First-principles data

With TASK, we obtain for the F-decorated V_As near the interface between Al$_2$O$_3$ and cation-terminated In$_{0.5}$Ga$_{0.5}$As(001) (d = 2.0 Å into In$_{0.5}$Ga$_{0.5}$As, measured from interface 1 (Al$_2$O$_3$ on the upper, cation-terminated (001) face of In$_{0.5}$Ga$_{0.5}$As)) (remark: one site in one model; a metastable level in HSE06; its depth differs with its charge; the same calculation in HSE06 missed its lab check) a Fermi level position above the In$_{0.5}$Ga$_{0.5}$As VBM where the stable charge state changes between +2 and +1 of 0.30 eV.

Calculations on Zr on Ga's site next to interstitial O in β-Ga2O3 (C2/m) (charge 0, spin 1/2, on the Ga site with 6 O at a mean 2.00 Å, about C1 symmetry, nucleus: O with 1 Ga at 2.00 Å, 2 O at 2.05 to 2.19 Å and 1 Zr at 2.08 Å, part of the defect and with the most spin) with r2SCAN on HSE06 geometries (remark: this charge is never the stable one; in a test radical the isotropic part was over 25% off the all-electron value) yield a ¹⁷O isotropic hyperfine coupling constant of -74.6 MHz and an anisotropic ¹⁷O hyperfine coupling constant b (A∥ = a + 2b) of -101 MHz.

Calculations on Cl replacing C adjacent to a F interstitial ($\mathrm{Cl_{C}}$–$\mathrm{F_{i}}$) in 4H-SiC (P6$_3$mc) (4H polytype, charge +1, spin 1/2, on the hexagonal site of C, about C1 symmetry, nucleus: Si with 4 C at 1.87 to 1.90 Å, 3.15 Å from the atom with the most spin) with PBEsol on HSE06 geometries yield a ∫(ρ↑ − ρ↓) dV over the atom's Voronoi cell of 0.014 electrons.

Calculations on TaAl$_3$ (I4/mmm) (D0₂₂, shear on (001) along [010] at 8 GPa confining pressure, other stresses relaxed, stress and strain zeroed at the hydrostatic state) with r2SCAN (remark: past the first instability in r2SCAN) yield a Cauchy shear stress at 24.5% shear strain of 23.0 GPa, a Cauchy shear stress at 28% shear strain of 23.8 GPa and a Cauchy shear stress at 31.5% shear strain of 23.7 GPa.

Calculations on Fe replacing Ga adjacent to Sn replacing Ga ($\mathrm{Fe_{Ga}}$–$\mathrm{Sn_{Ga}}$) in wurtzite GaN (spin-polarized, total moment 5 μB at charge state +1 and 4 μB at charge state 0, not the lowest-energy structure but a metastable one at charge state 0) with r2SCAN (remark: such barriers missed their lab check, and real ones can be far lower) yield a classical thermal barrier for electron capture from the 1D configuration-coordinate model, starting charge state +1 of 0.00 eV, a Marcus barrier for electron capture in charge state +1 of 0.01 eV, a ΔE$_b$ for hole capture, q = 0 (classical, from potential energy curves along the configuration coordinate) of 1.27 eV and a Marcus barrier height for hole trapping at the defect with charge 0 of 1.37 eV.

Calculations on the elementary step MoO$_2$Cl$_2$* → MoOCl$_2$* + O* on tetragonal MoSi$_2$(112) (Si termination) with N(CH$_3$)$_2$ pre-adsorbed at 4.0 per nm² (simulation cell of 1.24 nm² in the surface plane) with harmonic transition-state theory on rev-vdW-DF2 (remark: this method missed its lab check on clean surfaces' barriers; the surface itself rearranges; it may split as it lands; may be too fast, as any rise to the separated fragments isn't counted) yield a log₁₀ of the forward rate constant k$_f$ (s⁻¹) at 200 °C of 10.1, a log₁₀ of the forward rate constant k$_f$ (s⁻¹) at 300 °C of 10.6 and a log₁₀ of the forward rate constant k$_f$ (s⁻¹) at 400 °C of 11.0.

Calculations on a Cl atom (bonded to Si of the surface) of reacted MoOCl4 (split into Cl2MoO (on Co and Si), Cl (on Si) and Cl (on Co and Si)) on pristine CoSi$_2$(111) terminated by a complete Si–Co–Si triple layer (θ = 0.91 nm⁻²) with r2SCAN ΔSCF on r2SCAN+rVV10 geometries (remark: not checked against measurements; other products may be lower) yield a ΔBE(Cl 2p3/2) vs. Cl bonded to Mo in MoOCl$_4$(g) (adsorbate-free surface work function Φ added) of -2.18 eV, a Cl 2p3/2 BE shift, initial-state part (adsorbate-free surface WF added, reference: Cl bonded to Mo in gas-phase MoOCl$_4$) of -0.59 eV and a Cl 2p3/2 BE shift due to final-state effects, referenced to Cl bound to Mo in MoOCl$_4$ vapor (WF of the adsorbate-free surface added to the BE) of -1.59 eV.

With ωB97M-V//ωB97X-D3(BJ), we obtain for the gas-phase ion-pair formation e⁻ + HfEt(NMe2) → HfEt⁻ + NMe2⁺ (rearranged) + e⁻ (remark: not checked against measurements; the spin-orbit correction may lower a closed shell slightly too much) a thermodynamic threshold energy at 0 K of 9.73 eV.

Calculations on the reaction O-H* + B(OiPr)3 → O-B(OiPr)2* + iPrOH (first ligand exchange) on hydroxylated α-Al2O3(0001), with 15.3 bridging OH per nm² (1.37 nm² cell) with HSE06-D3(BJ)//r2SCAN+rVV10 yield a calculated thin-slab band gap including surface states before the reaction of 5.65 eV, a highest occupied level of the slab relative to the vacuum level before the reaction of -6.32 eV, a position of the initial slab's lowest empty electronic state relative to E$_{vac}$ of -0.67 eV, a calculated band gap of the thin slab after the reaction step (surface states included, any gas-phase product removed) of 5.43 eV, a post-reaction HOMO level of the slab relative to E$_{vac}$ (any gaseous by-product removed) of -6.06 eV and a slab LUMO energy relative to vacuum after the reaction step (any gaseous product removed) of -0.63 eV.

Calculations on Si_2O≡Si dangling bond near the Si(001)/HfSiO$_4$ interface (0.7 Å into the Si from interface 1, the upper (001) face of Si against HfSiO4, total charge 0, reaction: Si-H + H′2 → Si-H′ + HH′) with HISS (remark: one path at one site in one model; the same calculation in HSE06 missed its lab check) yield an E$_a$,fwd of 2.24 eV.

With r2SCAN+rVV10, we obtain for the Mo(110)/w-Al$_{0.67}$Sc$_{0.33}$N(0001)/Mo(110) capacitor in short circuit (8 cation planes thick, ordered alloy with zigzag chains of the rarer cation, at -1% biaxial strain, bcc Mo strained to fit the film, abrupt single-domain model) (remark: not checked against measurements; the electrode is strained by up to 5.3%) an out-of-plane zero-field polarization of the structure at the film center, relative to the layered hexagonal phase of 111.5 μC/cm2, a dielectric displacement at the film centre of 111.2 μC/cm2 and a strain normal to the interface at the film's mid-thickness, taking bulk with the same in-plane lattice as zero of -0.2 %.

Calculations on a missing Si atom adjacent to an O interstitial ($\mathrm{v_{Si}}$–$\mathrm{O_{i}}$) in zinc blende SiGe (alloy with ordered site occupancy, spin-only moment 1 μ_B at charge state -1, 0 μ_B at charge state -2) with r2SCAN (remark: the same atoms are lower as another defect; such energies were too low in their lab check) yield a vertical absorption energy for exciting an electron from the defect at charge -2 to the conduction band of 0.21 eV and a vertical PL energy, valence band hole captured by the defect at q = -2 of 0.57 eV.

With PW6B95-D3(BJ)//ωB97X-D3(BJ), we obtain for TaBr$_5$ + SiH$_2$I$_2$ → TaBr$_4$I + SiH$_2$BrI (gas-phase ligand exchange) (remark: not checked against measurements) a H(products) − H(reactants) at 298 K of 0.2 kJ/mol.

With G0W0@ωB97X-D3(BJ)//ωB97X-D3(BJ), we obtain for gaseous WOCl3 (name: trichlorooxotungsten) (remark: not checked against measurements) an E$_B$ of occupied level 1 (numbered from the HOMO, degenerate levels grouped) of 8.4 eV, an E$_B$ of occupied level 2 (numbered from the HOMO, degenerate levels grouped) of 11.8 eV, an E$_B$ of occupied level 3 (numbered from the HOMO, degenerate levels grouped) of 12.2 eV, an E$_B$ of occupied level 4 (numbered from the HOMO, degenerate levels grouped) of 12.2 eV, an E$_B$ of occupied level 5 (numbered from the HOMO, degenerate levels grouped) of 12.4 eV and an E$_B$ of occupied level 6 (numbered from the HOMO, degenerate levels grouped) of 13.0 eV.

With r2SCAN+rVV10//rev-vdW-DF2, we obtain for CF$_3$C(O)$_2$CHC(CF$_3$)O decomposition (CF$_3$C(O)$_2$CHC(CF$_3$)O* → hfac* + O*) on Ir(100) (hfac: hexafluoroacetylacetonate) (remark: not checked against measurements) a ΔE$_r$ (each adsorbed species calculated separately) of -0.59 eV.

With r2SCAN+rVV10, we obtain for the reaction Si-N + HBr → Si-Br + H-N of one molecule with one Si-N bond in H-containing amorphous SiOCN (11 at.% H, simulated as Si$_{40}$O$_{40}$N$_{18}$C$_{10}$H$_{14}$) (at one 1.75 Å bond picked for a low transition state and for a low product, with the attacked Si bonded to 2 O and 2 N, and the leaving N to 3 Si at angles of 125° and 126° to the bond, with the molecule beside it, before it reacts) (remark: the glass is a bond-switching model) a net Bader charge of the silicon atom under attack of 3.18 e, a QTAIM charge of the leaving N atom of -2.29 e, an atoms-in-molecules (AIM) net charge of the molecule's bromine of -0.40 e and a net Bader charge on the transferring H of 0.31 e.

Calculations on an ordered monolayer of the sulfonic acid C10H5F17O3S (R-SO3H → RSO3* + ½ H2, R = 1H,1H,2H,2H-perfluorodecyl) on clean platinum (111) surface (3.75 molecules/nm², 1 per cell) with r2SCAN+rVV10 on rev-vdW-DF2 geometries (remark: not checked against measurements) yield a Φ$_{bare}$ of 5.84 eV.

Calculations on Ta replacing Hf adjacent to a H interstitial ($\mathrm{Ta_{Hf}}$–$\mathrm{H_{i}}$) in HfO$_2$ (Pca2$_1$) (charge 0, C1 symmetry, local vibrational mode: the 2nd highest of 3) with PBEsol at r2SCAN's lattice yield a wave number within the harmonic approximation of 1245 cm⁻¹.

Calculations on a short-circuited ZrN(111)/HfO$_2$(001)/ZrN(111) capacitor with a polar Pca2_1 film and N-terminated electrodes (8 cation layers thick, ZrN (NaCl structure) strained to the film's in-plane lattice, single-domain state, abrupt interfaces, polarization zero at cubic fluorite) with PBEsol on r2SCAN+rVV10 geometries (remark: not checked against measurements; the electrode is strained by up to 6.9%; an electrode reconstructed) yield an out-of-plane internal field E$_{int}$ in the film (positive if parallel to the polarization) of 8.2 MV/cm.

Calculations on gaseous Mg(SiH3)Cp with ωB97X-D3(BJ) yield a dipole moment μ of 2.15 D.

Calculations on $\mathrm{Re_{i}}$ diffusion in TiB$_2$ (P6/mmm) with PBEsol on r2SCAN geometries (remark: not checked against measurements; may not be converged with the cell's size) yield a transition-state solution energy of Re, highest saddle, vs. elemental bulk Re of 13.60 eV.

With r2SCAN, we obtain for an O atom (bonded to 1 Ga and 2 Zn; 3.00 Å from the defect) at an O vacancy holding two H (charge 0; as two H on metals; the missing O was bonded to 2 Ga and 1 Zn; nearest metals Ga at 1.8 Å, Zn at 2.0 Å, Zn at 3.0 Å, Zn at 3.1 Å and Ga at 3.2 Å) in amorphous Ga-Zn oxide (Ga:Zn = 1:1) (remark: not checked against measurements; a learned potential made the glass; includes a lasting rearrangement of the glass; with the core hole its sign may differ) an initial-state O 1s core-level binding energy shift relative to the O average in the defect-free film of -0.79 eV and an O 1s binding energy shift without final-state effects, relative to the same atom in the absence of the defect of -0.04 eV.

With r2SCAN ΔSCF on HSE06 geometries, we obtain for an O atom (bonded to 1 O at 1.46 Å, 1 Zn at 2.13 Å, 1 Ga at 2.25 Å and 1 In at 2.35 Å; bonded to the added O; 3.3 Å into the amorphous InGaZnO4 from the interface) at interstitial O (charge 0; 3.2 Å into the amorphous InGaZnO4 from the interface) in a stack of a-SiO$_2$/a-InGaZnO$_4$ stack (remark: atoms' shifts narrowly missed their lab check; one small model of the interface; includes a wider rearrangement of the stack) an O 1s chemical shift from the average binding energy in the bulk-like region of the amorphous InGaZnO$_4$ in the absence of the defect of 1.59 eV.

Calculations on the cleavage by HF in water of the Si-O bond linking Si(CH$_2$CH$_2$CF$_3$)(CH$_3$)$_2$ and OSiH$_3$ in a cluster model of a silylated oxide or low-k film (plus 3 explicit H2O, etchant conc. 1 M, proceeding associatively) with LC-ωPBE-D3(BJ)/SMD//B3LYP-D4 (remark: this method missed its lab check; in ωB97M-V/SMD it lies below a neighboring minimum, so is no barrier from that side) yield a Gibbs energy change at 25 °C on going from the separated reactants to transition state 1 (Si-F formation accompanied by 2 H transfers) of 108.5 kJ/mol and a Gibbs free energy of TS2 (Si–O bond cleavage with 2 H transfers) relative to the separated reactants at 25 °C of 106.4 kJ/mol.

With r2SCAN+rVV10, we obtain for Se-substitutional Pt in freestanding ML InSe (remark: a lower bound, as the guest's own compounds aren't counted; not checked against measurements) an E$_{form}$ of the neutral defect, In-rich, Pt reference: fcc bulk of 1.24 eV and an E$_{form}$ of the neutral defect, Se-rich, Pt reference: fcc bulk of 2.44 eV.

Calculations on the gas-phase silylation reaction BBr$_3$ + SiH$_2$Cl$_2$ → BBr$_2$SiHCl$_2$ + HBr with r2SCAN-D4//ωB97X-D3(BJ) (remark: not checked against measurements) yield a H(products) − H(reactants) at 298 K of 74.7 kJ/mol.

Calculations on an ordered monolayer of the phosphonic acid C2H7O3P (R-PO(OH)2 → RPO3H* + ½ H2, R = ethyl) on pristine (110) face of NiAl (4.33 molecules/nm², 1 per cell) with BEEF-vdW on rev-vdW-DF2 geometries (remark: not checked against measurements) yield a reaction energy per molecule relative to the uncoated surface and gas-phase molecules (negative = favorable) of -2.14 eV and a Φ$_{bare}$ of 4.93 eV.

Calculations on Si replacing Hf ($\mathrm{Si_{Hf}}$) in HfZrO$_4$ (Pc) (total spin moment of 1 μB in the -1 charge state and 0 μB in the -2 charge state) with HISS (remark: this method missed its lab check) yield an E(-/2-) - E$_{VBM}$ of 5.78 eV and an E$_{CBM}$ - E(-/2-) of 0.72 eV.

Calculations on an O vacancy (charge +1; the missing O was bonded to 1 In, 1 Ga and 2 Zn; nearest metals Ga at 2.0 Å, In at 2.1 Å, Zn at 2.7 Å, Zn at 2.8 Å and In at 3.3 Å) in amorphous InGaZnO4 of low density (4.75 g/cm³) with HSE06 on r2SCAN geometries (remark: not checked against measurements; a learned potential made the glass; this form is never the stable one in HSE06) yield an rms EPR linewidth ΔB$_{rms}$ (whole pattern, In, Ga and H hyperfine structure) of 410.5 mT, an overall ESR hyperfine broadening from In, Ga and H nuclei (standard deviation σ, single dominant nucleus excluded) of 80.7 mT and a normalized participation ratio of the spin density (~170-atom cell) of 0.047.

Calculations on a Ga antisite on the As site adjacent to a H interstitial ($\mathrm{Ga_{As}}$–$\mathrm{H_{i}}$) in zinc blende GaAs (F-43m) (total spin moment of 1 μB in the 0 charge state and 0 μB in the -1 charge state) with r2SCAN (remark: from an extrapolated curve; such values missed their lab check) yield an E$_{rel}$ (q = 0, from the q = -1 geometry) of 0.13 eV and a S$_{HR}$ in charge state 0, from the geometry of charge state -1 of 8.0.

Calculations on interstitial Mo in 2H-WSe2 (P63/mmc) with HSE06 (remark: a lower state may be missing; this method missed its lab check on levels) yield a zero-phonon energy for electron capture at a centre of charge +2 of 1.04 eV, a reorganisation energy λ for electron capture by a centre of charge +2 of 0.07 eV, a peak photon energy emitted if electron capture by the +2 charge state is radiative of 0.97 eV and a PL band width W(300 K) for electron capture by the +2 state of 0.14 eV.

Calculations on an O atom (bonded to 3 Ga; 1.63 Å from the defect) at an O vacancy holding two H (charge +2; as one H on metal and a hydroxyl; the missing O was bonded to 3 Ga; nearest metals Ga at 1.6 Å, Ga at 2.6 Å, Ga at 3.0 Å, Ga at 3.3 Å and Ga at 3.3 Å) in amorphous Ga-Zn-O with Ga:Zn = 5:1 with r2SCAN (remark: not checked against measurements; a learned potential made the glass; without the cell's charged background, about 0.2 eV higher per unit of positive charge; with the core hole its sign may differ) yield an initial-state O 1s core-level binding energy shift relative to the O average in the defect-free film of 0.27 eV and an O 1s binding energy shift without final-state effects, relative to the same atom in the absence of the defect of 0.20 eV.